Computed values

| compound | system | theory | remark | ¹¹⁵In NQCC (C_Q) [MHz] | asymmetry ηQ of the quadrupole coupling tensor |
|---|---|---|---|---|---|
| amorphous InGaZnO4 of low density (4.75 g/cm³) | In atom (with a share of the trapped electrons; neighbours O at 2.12, 2.14, 2.16 and 2.33 Å; nearest metal In at 2.90 Å; 3.68 Å from the defect) at an O vacancy holding one H (charge -1; as H on metal; the missing O was bonded to 3 In; nearest metals In at 2.0 Å, In at 2.2 Å, In at 2.3 Å, Ga at 3.2 Å and Zn at 3.6 Å) | LAK on r2SCAN geometries | such values missed their lab check, which had only other elements; a learned potential made the glass; it may ionize in a larger cell; metals trap two of the electrons, and in HSE06 such forms are almost never as stable as charge +1 | 121 | 0.68 |